Calculated properties

## orthorhombic NbTaAsP (Imm2, orthorhombic), neutral V_As, relative to the pure elements, supercell of 36 atoms
PBE results
remark: doubtful: it includes the strain energy of another functional's geometry
formation energy: 3.50 eV

## monoclinic Mg2SSe (Cm, monoclinic), neutral V_Mg (site 6 of 6), relative to the pure elements, supercell of 36 atoms
PBEsol results
formation energy: 5.01 eV

## cubic cesium tin(IV) iodide (Fm-3m, cubic), neutral Sn_i, relative to the pure elements, supercell of 36 atoms
PBE results
formation energy: -0.69 eV

## monoclinic AlGaIn2N4 (Pm, monoclinic), neutral In_Ga, relative to the pure elements, supercell of 32 atoms
AM05 results
remark: doubtful: it includes the strain energy of another functional's geometry
formation energy: 1.38 eV

## trigonal AlWTiC (P-3m1, trigonal), neutral V_W, relative to the pure elements, supercell of 32 atoms
PBE results
remark: doubtful: it includes the strain energy of another functional's geometry
formation energy: 0.62 eV

## tetragonal niobium (I4/mmm, tetragonal), neutral V_Nb, biaxially strained by +1.5% in the (001) plane, supercell of 32 atoms, pure-element chemical potentials
r²SCAN+D3(BJ) results
remark: doubtful: it includes the strain energy of another functional's geometry
formation energy: 2.84 eV
lab value: Nb (bcc, Im-3m): vacancy formation energy = 2.6 eV (positron annihilation)

## Li (R-3m), neutral Li vacancy, under +2% of biaxial strain in the (111) plane, 36-atom cell, from the pure elements
MEAM (force field) results
formation energy: 0.49 eV
lab value: Li (bcc, Im-3m): vacancy formation energy = 0.48 eV

## SiGeO4 (Cmmm), neutral O vacancy (next to 1 Ge and 2 Si), 24-atom cell, from the pure elements
LDA results
remark: doubtful: it includes the strain energy of another functional's geometry
formation energy: 5.26 eV